Calculated properties

At the DFT (r2SCAN) level, Ba2GaNbO6 [P4/mmm] (-0.8% uniaxial strain along [100]) shows a wavenumber of the lowest-lying optical phonon at the Brillouin zone centre (negative if imaginary) of -114.9 cm-1.
According to DFT-PBEsol, Rb3TaSeTe3 [R3m] has a wavenumber of the lowest-lying optical phonon at the Brillouin zone centre (negative if imaginary) of 36.25 cm-1.
At the DFT-PBEsol level, Ti5In3 [Cmmm] shows a wavenumber of the lowest-lying optical phonon at the Brillouin zone centre (negative if imaginary) of 83.69 cm-1.
According to PET-OMat-S (machine-learned potential), BaPdNiAl5 [Imm2] has a wavenumber of the lowest-lying optical phonon at the Brillouin zone centre (negative if imaginary) of 67.45 cm-1.
According to PET-OMat-S (machine-learned potential), Ir8Ni3 [C2/m] has a wavenumber of the lowest-lying optical phonon at the Brillouin zone centre (negative if imaginary) of 75.23 cm-1.
According to MACE-MPA-0 (machine-learned potential), Pt5Zn3 [R-3m] has a wavenumber of the lowest-lying optical phonon at the Brillouin zone centre (negative if imaginary) of 35.29 cm-1.
According to MACE-MPA-0 (machine-learned potential), W3TaSi8 [Cmmm] has a wavenumber of the lowest-lying optical phonon at the Brillouin zone centre (negative if imaginary) of 112.3 cm-1.
According to SevenNet-l3i5 (machine-learned potential), Nb3Cr [P4/mmm] has a wavenumber of the lowest-lying optical phonon at the Brillouin zone centre (negative if imaginary) of 73.35 cm-1.
According to rev-vdW-DF2, PtTe2O8 [C2/m] has a wavenumber of the lowest-lying optical phonon at the Brillouin zone centre (negative if imaginary) of 61.89 cm-1.
According to PET-OMat-S (machine-learned potential), Mn2Co4GeSb [P4/mmm] has a wavenumber of the lowest-lying optical phonon at the Brillouin zone centre (negative if imaginary) of 118.1 cm-1.
At the DFT-PBEsol level, BaCdZn2 [R3m] shows a wavenumber of the lowest-lying optical phonon at the Brillouin zone centre (negative if imaginary) of 62.09 cm-1.
According to PET-OMat-S (machine-learned potential), Nb4C3P [R-3m] has a wavenumber of the lowest-lying optical phonon at the Brillouin zone centre (negative if imaginary) of 88.77 cm-1.
At the EAM (force field) level, Pd6Au5Ag [P2/m] shows a wavenumber of the lowest-lying optical phonon at the Brillouin zone centre (negative if imaginary) of 55.88 cm-1.
According to PET-OMat-S (machine-learned potential), Ti4Ir2Co [R-3m] has a wavenumber of the lowest-lying optical phonon at the Brillouin zone centre (negative if imaginary) of 87.37 cm-1.
At the PET-OMat-S (machine-learned potential) level, Pt2Zn [P63/mmc] shows a wavenumber of the lowest-lying optical phonon at the Brillouin zone centre (negative if imaginary) of -26.31 cm-1.
At the MACE-MPA-0 (machine-learned potential) level, FeCo2Al [P4/mmm] shows a wavenumber of the lowest-lying optical phonon at the Brillouin zone centre (negative if imaginary) of 154.7 cm-1.
According to MACE-MPA-0 (machine-learned potential), SrAl2ZrO6 [R32] has a wavenumber of the lowest-lying optical phonon at the Brillouin zone centre (negative if imaginary) of -235.9 cm-1.
At the PET-OMat-S (machine-learned potential) level, Nb3SbC [Cmcm] shows a wavenumber of the lowest-lying optical phonon at the Brillouin zone centre (negative if imaginary) of 92.73 cm-1.
At the MACE-MPA-0 (machine-learned potential) level, Mg7Tl [P-6m2] shows a wavenumber of the lowest-lying optical phonon at the Brillouin zone centre (negative if imaginary) of 68.19 cm-1.
According to SevenNet-l3i5 (machine-learned potential), KMg2BO3F2 [R32] has a wavenumber of the lowest-lying optical phonon at the Brillouin zone centre (negative if imaginary) of -31.40 cm-1.
According to rVV10, C30H32N2O2 [P-1] has a wavenumber of the lowest-lying optical phonon at the Brillouin zone centre (negative if imaginary) of 48.49 cm-1.
According to HISS, NbAgCu4 [F-43m] has a wavenumber of the lowest-lying optical phonon at the Brillouin zone centre (negative if imaginary) of 96.68 cm-1.
According to DFT-PBEsol, PuCoC2 [Amm2] (+2.25% biaxial strain in the (001) plane, other dimensions held) has a wavenumber of the lowest-lying optical phonon at the Brillouin zone centre (negative if imaginary) of 157.7 cm-1.
At the DFT-PBEsol level, Pd2NiSi4 [C2/m] (remark: doubtful: it relaxed to a cell whose proportions differ from the given one's by over 8%) shows a wavenumber of the lowest-lying optical phonon at the Brillouin zone centre (negative if imaginary) of 62.71 cm-1.